At the rev-vdW-DF2 level, the reaction CCCH₂CH₂C(O)O* + O* → CCCH₂CHC(O)O* + OH* on the Ir(100) surface (remark: this method missed its lab check; the barrier may be too low, as DFT didn't follow the whole path) shows an activation barrier from the separately adsorbed reactants of 1.29 eV.